Calculated properties

Crystal, Symmetry, System, Method, Remark, Result, expt.
Hf2ZrMoN4, P4mm, at 6 GPa, r2SCAN, -, density of states within about 0.2 eV of the Fermi level 0.414 states/eV per atom, -
B2NP, "P3m1, #156", at a pressure of 2 GPa, GFN1-xTB (tight binding), -, density of states within about 0.4 eV of the Fermi level 0.200 states/eV per atom, -
tantalum disulphide, "R-3m, #166", -, rev-vdW-DF2, -, "resistivity times mean free path, ρλ (in the basal plane) 9.628 10⁻¹⁶ Ω m²; resistivity times mean free path, ρλ (along c) 110.0 10⁻¹⁶ Ω m²", -
AgScRb2Br6, "Fm-3m, #225", (111) in-plane biaxial strain of +4.5%, HSE06, -, calculated band gap 4.03 eV, -
zinc-blende Si0.5Ge0.5, -, uniaxial [111] strain of -1%, PBEsol, -, "hole mass (harmonic mean over directions) 0.150 m_e; energy relative to the unstrained cell 1.123 meV/atom; uniaxial stress, positive in tension -1.621 GPa", -
ZnPbSSe, "R3m, #160", -, PET-OMat-S (machine-learned potential), -, energy of formation -0.56 eV/atom, -
Zr4HfO10, Immm, -, r2SCAN, -, calculated band gap 3.91 eV, -
ordered In0.25Ga0.75P, "R3m, #160", (11-20) in-plane biaxial strain of +2.4%, PBE, -, mean electron mass 0.08 m_e, -
Cu8Ni3Co, "Pm-3m, #221", -, PBE, -, energy of formation 0.49 eV/atom, -
ordered Hf0.8Zr0.2C, "R-3m, #166", "(0001) in-plane biaxial strain of +2%, no out-of-plane cell relaxation", PBE, doubtful, energy relative to the unstrained cell 17.62 meV/atom, -
sodium lanthanum titanate, "Amm2, #38", (010) in-plane biaxial strain of -2.4%, PBE, doubtful, hole mass (harmonic mean over directions) 1.232 m_e, -
nickelous oxide, -, "2D form, both in-plane lattice constants changed by -1.5%", PBEsol, doubtful, energy relative to the unstrained cell 12.97 meV/atom, -
dibismuth tritelluride, -, "2D form, both in-plane lattice constants changed by +1%", r2SCAN, -, ionization energy 5.64 eV, -
ordered In0.5Al0.5As0.5Sb0.5, "Pm, #6", uniaxial [100] strain of +0.75%, PET-MAD-S 1.6 (machine-learned potential), -, "energy relative to the unstrained cell 0.326 meV/atom; uniaxial stress, positive in tension 0.499 GPa", -
SrH4O3, "Pmc2_1, #26", (100) in-plane biaxial strain of -1.6%, PBE+D3(BJ), -, longest distance from H to its first shell of neighbours 1.018 Å; strain normal to the (100) plane 1.014 %, -
ordered In0.5Ga0.5Sb, "P3m1, #156", (0001) in-plane biaxial strain of +1%, PBE, -, volume 34.2 Å³/atom, -
NiCo2Ir, "Pmm2, #25", -, PET-OMat-S (machine-learned potential), -, shear modulus (Hill average) 105.6 GPa; Young's modulus (Hill average) 266.8 GPa; Poisson's ratio (Hill average) 0.263; longitudinal speed of sound in a polycrystal 5.058 km/s; transverse speed of sound in a polycrystal 2.868 km/s; elastic Debye temperature 415.6 K, -
TiZrHfPb3O9, "P3m1, #156", -, PBEsol, -, calculated smallest direct gap 2.793 eV, -
MnCrTb2O6, "P2_1/c, #14", -, PBE+U, -, volume 11.6 Å³/atom, -
AlCuPt2, "P4/mmm, #123", -, WC, -, density of states within about 0.2 eV of the Fermi level 0.181 states/eV per atom; mean Fermi velocity 6.033 10⁵ m/s, -
TaNbC2, P-6m2, +1.5% biaxial strain in the (0001) plane, PBE, -, lattice constant a 3.101 Å; lattice constant c 11.45 Å; density 10.38 g/cm³; mean distance to the nearest neighbour 2.287 Å; shortest distance from Ta to its first shell of neighbours 2.284 Å; longest distance from Ta to its first shell of neighbours 2.295 Å, -
SnPd3, "P-6m2, #187", "(0001) in-plane biaxial strain of +2.4%, no out-of-plane cell relaxation", LDA, -, "mean Fermi velocity 3.829 10⁵ m/s; energy relative to the unstrained cell 15.41 meV/atom; mean in-plane stress, positive in tension 6.055 GPa", -
MnRb2Te2, "Ibam, #72", at a pressure of 2 GPa, PBEsol+U, -, largest spin moment on one atom 4.420 μB, -
TaYCa2F12, "C222, #21", lattice fixed to that of Sr2YTaF12, BLYP, -, calculated band gap 4.67 eV, -
purple plague (gold dialuminide), "Fm-3m, #225", at a pressure of 3 GPa, PBEsol, -, lattice constant a 5.952 Å; density 7.904 g/cm³; mean distance to the nearest neighbour 2.577 Å; shortest distance from Au to its first shell of neighbours 2.577 Å; longest distance from Au to its first shell of neighbours 2.577 Å; change in volume -2.441 %, "AuAl2 (C1, Fm-3m) at ambient pressure: density = 7.5 g/cm³; AuAl2 (fluorite, Fm-3m) at ambient pressure: a = 5.998 Å"
YCd3, Fm-3m, at 3 GPa, LDA, -, density of states within about 0.2 eV of the Fermi level 0.298 states/eV per atom; mean Fermi velocity 8.697 10⁵ m/s, -
WNbS2Se2, "P3m1, #156", (0001) in-plane biaxial strain of +3%, PBE+D3(BJ), -, volume 20.2 Å³/atom, -
MoTiZr2N4, "I-4m2, #119", (001) in-plane biaxial strain of -1%, PBEsol, -, "density of states within about 0.2 eV of the Fermi level 0.535 states/eV per atom; energy relative to the unstrained cell 4.799 meV/atom; mean in-plane stress, positive in tension -7.331 GPa", -
Pb2ZrSnO6, Pmm2, -, PET-OMAD-S (machine-learned potential), -, volume 14.1 Å³/atom, -
NiCoAlNb, "Pmmm, #47", lattice fixed to that of NbRuCoNi, PBEsol, -, lowest optical phonon at the zone centre (negative if imaginary) 120.4 cm⁻¹, -
NbZrHfN3, "P-3m1, #164", -, PBE, -, lattice constant a 3.193 Å; lattice constant c 15.61 Å; density 9.748 g/cm³; mean distance to the nearest neighbour 2.244 Å, -
ordered Sn0.5Si0.5O2, "C2, #5", -, PBE0, -, calculated band gap 5.09 eV, -